First-principles data

| Formula | System | Method | Remark | σ<sub>peak</sub> (O K-edge absorption, 1st of 2 peaks) [Mb] | O K-edge XANES peak height (absolute cross section, 2nd of 2 peaks) [Mb] |
|---|---|---|---|---|---|
| InGaZnO<sub>4</sub> (amorphous) | O atom (of a hydroxyl; neighbours Ga at 1.88 Å (which has 4 O), Zn at 2.09 Å (5 O), Zn at 2.25 Å (5 O); H at 0.974 Å; 0.97 Å from the defect) at interstitial H (charge +1; as a hydroxyl; nearest metals Ga at 2.4 Å, Zn at 2.5 Å, Zn at 2.7 Å, Zn at 2.8 Å and Ga at 3.0 Å), smeared by 1 eV, energy axis anchored to the peak position measured for ZnO | LAK with a full core hole on r²SCAN geometries | not checked against measurements; a learned potential made the glass | 1.86 | 0.66 |